Simulation summary

## AgCuCdSiTe4 in I-4, tellurium-site fluorine (FTe)
HSE06 results
transition level above valence band (+1/0): 1.15 eV
transition level below conduction band (+1/0): 0.01 eV

## Ba3Bi2Se6 in C2/m, selenium vacancy defect (VSe), 4i position, fractional coordinates 0.19, 0, 0.25
r2SCAN+rVV10 with HSE06 band edges results
remark: further charges may be stable
transition level above valence band (+2/+1): 1.23 eV
transition level below conduction band (+2/+1): 0.01 eV
transition level above valence band (+1/0): 1.23 eV
transition level below conduction band (+1/0): 0.00 eV

## Ca2Bi2Se5 in P-3m1, bismuth-site tin (SnBi)
HSE06 results
transition level above valence band (+1/0): 0.58 eV
transition level below conduction band (+1/0): 0.86 eV
transition level above valence band (0/-1): 0.62 eV
transition level below conduction band (0/-1): 0.82 eV

## rhombohedral dysprosium oxide fluoride, hydrogen at an interstitial site (H_{i})
DD-RSH-CAM results
remark: 4f levels left out
transition level above valence band (+1/-1): 5.21 eV
transition level below conduction band (+1/-1): 3.28 eV

## moganite (silicon dioxide), silicon self-interstitial (Si_{i})
r2SCAN with HSE06 band edges results
remark: further charges may be stable
transition level above valence band (-1/-2): 6.39 eV
transition level below conduction band (-1/-2): 1.38 eV

## SrGa2O4 (strontium gallate) in P21/c, gallium-site magnesium (MgGa), on the 4e position, fractional coordinates 0.4, 0.63, 0.59
HSE06 results
remark: further charges may be stable
transition level above valence band (+1/-1): 1.14 eV
transition level below conduction band (+1/-1): 3.43 eV

## BaGa2Se4 in Cccm, gallium self-interstitial (Ga_{i})
HSE06 results
remark: further charges may be stable
transition level above valence band (+1/0): 2.75 eV
transition level below conduction band (+1/0): 0.06 eV

## NdCuS2 in P21/c, Cu vacancy
r2SCAN with HSE06 band edges results
remark: 4f levels left out
transition level above valence band (0/-1): 0.03 eV
transition level below conduction band (0/-1): 2.04 eV

## beta-trisilicon tetranitride, gold at an interstitial site (Au_{i})
DD-RSH-CAM results
transition level above valence band (+2/+1): 0.10 eV
transition level below conduction band (+2/+1): 6.82 eV
transition level above valence band (+1/0): 4.16 eV
transition level below conduction band (+1/0): 2.75 eV
transition level above valence band (0/-1): 4.41 eV
transition level below conduction band (0/-1): 2.51 eV

## MgInAlTe4 in I-4, magnesium vacancy defect (VMg)
DD-RSH-CAM results
remark: further charges may be stable
transition level above valence band (0/-1): 0.77 eV
transition level below conduction band (0/-1): 1.74 eV
transition level above valence band (-1/-2): 1.15 eV
transition level below conduction band (-1/-2): 1.37 eV

## wakefieldite (yttrium vanadate), antisite yttrium on the vanadium sublattice (Y_{V})
r2SCAN with HSE06 band edges results
transition level above valence band (+4/+2): 0.69 eV
transition level below conduction band (+4/+2): 3.80 eV
transition level above valence band (+2/+1): 1.45 eV
transition level below conduction band (+2/+1): 3.04 eV

## Ba3SrSb2O9 in P-1, hydrogen at an interstitial site (H_{i})
HSE06 results
transition level above valence band (+1/-1): 3.72 eV
transition level below conduction band (+1/-1): 1.41 eV